Simulation summary

We ran r²SCAN on Ba2Zn2Al (C2/m) and found that its density of states N(E) averaged over approximately E_F ± 0.2 eV is 0.764 states/eV per atom.
When Pd3PtIn4 (Im-3m) is calculated with SevenNet-l3i5 (machine-learned potential), the maximum phonon frequency at Γ (simulation cell) is 146.8 cm-1 and the enthalpy of mixing ΔH_mix from the Pm-3m end members PdIn and PtIn is 3.787 meV atom⁻¹.
When Ti4Mn3Rh (Pmmm) is calculated with LDA, the density of states N(E) averaged over approximately E_F ± 0.4 eV is 0.932 states/eV per atom, the spin polarisation in the vicinity of the Fermi level is -21.19 % and the maximum local spin moment is 0.449 Bohr magnetons.
When ZrNiGe half-Heusler is calculated with HSE06, the calculated maximum gap around the Fermi energy is 0.826 eV and the calculated occupied-unoccupied gap is 0.826 eV.
When Mg2ScZrAu2Ag2 (P-4m2) is calculated with PBEsol, the density of states N(E) averaged over approximately E_F ± 0.4 eV is 0.546 states/eV per atom.
We ran PBEsol on an Al atom occupying a vanadium lattice site (Al_V) in strontium orthovanadate (R-3m) (25% Al) (remark: doubtful: the cell's symmetry or starting geometry may have kept it from a lower structure) and found that its maximum local spin moment is 0.414 Bohr magnetons.
We ran HSE06 on MoAlSb (I4mm) and found that its density of states N(E) averaged over approximately E_F ± 0.2 eV is 0.051 states/eV per atom.
We ran HSE06 on a Cd atom occupying a Ga lattice site (Cd_Ga) (next to 2 As, 1 P and 1 Sb) in Ga6PAs3Sb2 (C2) (1 in 24) (remark: doubtful) and found that its energy of substitution is 1.22 eV.